DFT results

| Crystal | Symmetry | Method | Result | expt. |
|---|---|---|---|---|
| orthorhombic ZrBaSe2S | Pnma | a fit to the RPA's screening (on r2SCAN's bands) | screening wavenumber 1.25 Å⁻¹ | - |
| W7Si3 | P4/nmm | DFT-r2SCAN | formation energy -0.14 eV/atom | - |
| Cr2GaGe | P-4m2 | DFT-r2SCAN | atomic volume 15.2 Å^3/atom | - |
| trigonal zirconium selenide Zr3Se5 | P3m1 | r2SCAN+rVV10 | formation energy -1.59 eV/atom | - |
| tetragonal nickel indium germanide NiInGe | P4/mbm | DFT-r2SCAN | D_calc 8.38 g/cm³; energy above the convex hull of competing phases 120 meV per atom; cohesive energy per atom 3.71 eV/atom; density of states at the Fermi level 0.46 per eV per atom | - |
| orthorhombic Mo3ZrB2C2(110) surface | Amm2 | DFT-r2SCAN | surface energy per unit area 2.02 J m-2 | - |
| orthorhombic calcium iron vanadium oxide Ca4Fe5VO14 | Pma2 | r2SCAN, by a search for non-collinear orders | total magnetic moment allowing for noncollinear order 2.22 μB per formula unit | - |
| Nb2Mn3Zn | P63/mmc | DFT-r2SCAN | net magnetization 0.00 μ_B/atom | - |
| orthorhombic nickel iron oxide NiFe2O4 | Pmma | r2SCAN+U | formation energy -1.58 eV/atom | NiFe2O4 (Fd-3m): formation enthalpy -1084 kJ/mol (298 K) |
| orthorhombic zirconium tin sulfide ZrSnS3 | Pnma | an optimally tuned hybrid (PBE-based) | tuned fraction of short-range exact exchange 25.7 %; second central moment of the Wannier function used in the tuning procedure 4.45 Å² | - |
| tetragonal zirconium telluride ZrTe | I41md | DFT-r2SCAN | formation energy -1.03 eV/atom | - |
| monoclinic aluminum titanium tantalum nitride AlTiTaN4 | C2/m | DFT-r2SCAN | D_calc 6.78 g/cm³; energy above the convex hull of competing phases 83 meV per atom; cohesive energy per atom 6.49 eV/atom | - |